First-principles data

Q: What does r2SCAN meta-GGA give for the (11-20) surface of CsScCdCl6 (P312) (10.0 Å film)?
A: The ionization energy is 7.63 eV.

Q: What does r2SCAN+D3(BJ) give for a (100)-oriented ScIn$_{2}$AlN$_{4}$ surface (I$\bar{4}$, No. 82) (film 12.0 angstroms in thickness)?
A: The ionization energy is 5.37 eV.

Q: What does SOGGA give for a (010)-oriented TaPt$_{2}$Se$_{3}$Te$_{3}$ surface (Cm, No. 8) (film 7.7 angstroms in thickness)?
A: The ionization energy is 5.00 eV.

Q: What does vdW-DF3-opt1 give for the (010) surface of CaBiO2Cl (P21/m) (6.1 Å film)?
A: The ionization energy is 5.62 eV.

Task: estimate the r2SCAN+D3(BJ) result for a (001) slab of foordite (SnNb$_{2}$O$_{6}$) (film 8.3 angstroms in thickness).
Answer: ionization energy 7.02 eV

Task: estimate the r2SCAN meta-GGA result for a (100)-oriented α-Mg$_{2}$C$_{3}$ surface (film 10.5 angstroms in thickness).
Answer: ionization energy 4.83 eV

Q: What does HSE06 hybrid DFT give for the (101) surface of Tl2SeBr6 (I4/m) (5.9 Å film)?
A: The ionization energy is 7.26 eV.

Q: What does HSE06 hybrid DFT give for a (11$\bar{2}$0)-oriented Cd$_{2}$ZnS$_{2}$Te surface (P3m1, No. 156) (film 10.4 angstroms in thickness)?
A: The ionization energy is 5.67 eV.

Q: What does r2SCAN meta-GGA give for a (100)-oriented AgHg$_{2}$AlSe$_{4}$ surface (I$\bar{4}$2m, No. 121) (film 15.0 angstroms in thickness)?
A: The ionization energy is 6.15 eV.

Task: estimate the HSE06 hybrid DFT result for a (101)-oriented scheelite-type SrWO$_{4}$ surface (film 4.9 angstroms in thickness).
Answer: ionization energy 7.95 eV

Q: What does DFT (PBEsol) give for a (010)-oriented Cd$_{4}$HgS$_{4}$Te surface (Imm2, No. 44) (film 8.5 angstroms in thickness)?
A: The ionization energy is 5.30 eV.

Task: estimate the HISS result for a (100)-oriented Pb$_{2}$Sn$_{2}$S$_{3}$Te surface (P$\bar{1}$, No. 2) (film 20.7 angstroms in thickness) (remark: doubtful: the cells may differ in a second way, such as a distortion that only some of them made, so their differences needn't come from the stated change).
Answer: ionization energy 4.74 eV

Task: estimate the HSE06 hybrid DFT result for a (001)-oriented Ba$_{2}$VO$_{4}$ surface (I4/mmm, No. 139) (film 19.9 angstroms in thickness) (remark: doubtful: this k-mesh is coarse for a metal).
Answer: ionization energy 2.54 eV

Task: estimate the HSE06 hybrid DFT result for a (100)-oriented Ag$_{3}$PSe$_{4}$ surface (Pmn2$_{1}$, No. 31) (film 7.8 angstroms in thickness).
Answer: ionization energy 6.03 eV

Task: estimate the DFT-LDA result for a (11$\bar{2}$0)-oriented SrPbSe$_{2}$ surface (R$\bar{3}$m, No. 166) (film 6.5 angstroms in thickness).
Answer: ionization energy 3.93 eV

Q: What does HSEsol give for the (010) surface of Al2Ge2O7 (P21/c) (14.4 Å film)?
A: The ionization energy is 9.07 eV.